Simulation summary

compound; symmetry; system; functional; remark; result
(0001)-oriented β-Si3N4 with 6.0 NH2 and 6.0 NH surface species per nm²; -; "band of the C-H stretch of CH bonded to two C and Ru (the lower in wavenumber of 2 such; 2 modes per cell) at the reacting site after the step Ru(chd)(CO)3 → Ru(chd)(CO)2* + CO (chd = 1,3-cyclohexadiene), slab model with a cell area of 1.5 nm²"; r²SCAN+rVV10; "not checked against measurements; the product may have lower forms"; absolute IR intensity A per cell (E-field perpendicular to the surface) 0.5 km/mol
wurtzite ZnO; P6_3mc; Si_Zn-Sn_Zn pair, charge +2, Cs symmetry, local vibrational mode: the highest of 6, mainly a stretch of O-Si; DFT-r2SCAN; its lab check passed, but had no case like this; "harm. freq. 903 cm⁻¹; harmonic wavenumber for ²⁸Si → ³⁰Si isotopic substitution at the Si atom of the defect 892 cm⁻¹; harmonic frequency ω with an O atom 1.62 Å away from the defect's Si labeled as ¹⁸O instead of ¹⁶O 873 cm⁻¹"
diamond cubic Si; Fd-3m; Zn on Si's site next to interstitial Ni, charge 0, spin 1, about C3v symmetry, nucleus: Si with 4 Si at 2.34 to 2.37 Å and 1 Ni at 2.59 Å, 2.59 Å from the atom with the most spin, mean of 3 alike; DFT-HSE06; "the ground state is unsure; the isotropic part lacks core polarization"; "isotropic part of the ²⁹Si hyperfine tensor 4.12 MHz; anisotropic ²⁹Si hyperfine constant b (A∥ = a + 2b) 0.86 MHz"
N on O's site with added H near the interface of amorphous Al2O3 on ZnO(11-20); -; 2.3 Å into the ZnO from interface 1; DFT-r2SCAN; "one site in one model; the passivant doesn't stay bonded at the defect; not checked against measurements"; E_b,H (positive if bound) w.r.t. interstitial H 5.5 Å into ZnO at E_F = E_V(ZnO) 0.67 eV